{"compound": "L10 manganese aluminum", "system": "-2.4% (110) biaxial strain, out-of-plane dimension fixed", "method": "r²SCAN", "net magnetization [μB/atom]": 1.30}
{"compound": "Co3CuAl2", "space_group": "P4mm", "system": "+3% biaxial strain in the (001) plane, other dimensions held", "method": "HSE06", "net magnetization [μB/atom]": 0.88}